When a (001) slab of Ir5Sn6Bi (I4mm) is calculated with DFT-r2SCAN, the surface energy is 1.1 J/m2.

When Al2Ge4O11 (P-1) is calculated with DFT-HSE06, the calculated VBM–CBM gap is 4.2 eV.